Rh(111) (clean surface), ordered monolayer of the carboxylic acid C8H8O2 (R-COOH → RCOO* + ½ H2, R = benzyl), molecular coverage 3.22 nm⁻², 1 per periodic cell
functional: rev-vdW-DF2
mean number of adsorbate–substrate bonds: 2 per molecule
average O–Rh bond length (molecule–surface): 2.08 Å

bare RuAl(110), ordered monolayer of the thiol C6HF5S (R-SH → RS* + ½ H2, R = pentafluorophenyl), 3.99 molecules per nm², 2 per cell
functional: rev-vdW-DF2
remark: r2SCAN+rVV10's magnetism here may be an artefact; a packing with broken molecules is lower, so the layer may not last
mean number of adsorbate–substrate bonds: 2 per molecule
average S–Ru bond length (molecule–surface): 2.31 Å

clean α-Al2O3(1-102) surface, ordered monolayer of the carboxylic acid C7H6O2 (R-COOH → RCOO* + H*, R = phenyl, H* on a surface anion), molecular coverage 2.74 nm⁻², 2 per periodic cell
functional: rev-vdW-DF2
mean number of adsorbate–substrate bonds: 2 per molecule
average O–Al bond length (molecule–surface): 1.91 Å

bare Ru(0001), ordered monolayer of C6H6O (R-OH → RO* + ½ H2, R = phenyl), 4.54 molecules per nm², 2 per cell
functional: rev-vdW-DF2
mean number of adsorbate–substrate bonds: 3 per molecule
average O–Ru bond length (molecule–surface): 2.19 Å
average C–Ru bond length (molecule–surface): 2.35 Å

Ti(0001) (clean surface), ordered monolayer of the carboxylic acid C7H6O2 (R-COOH → RCOO* + ½ H2, R = phenyl), molecular coverage 4.49 nm⁻², 2 per periodic cell
functional: rev-vdW-DF2
remark: r2SCAN+rVV10's magnetism here may be an artefact; a carboxylate has bent over, and binds through its carbon too; without spin, though the layer may be magnetic
mean number of adsorbate–substrate bonds: 9 per molecule
average O–Ti bond length (molecule–surface): 2.12 Å
average C–Ti bond length (molecule–surface): 2.39 Å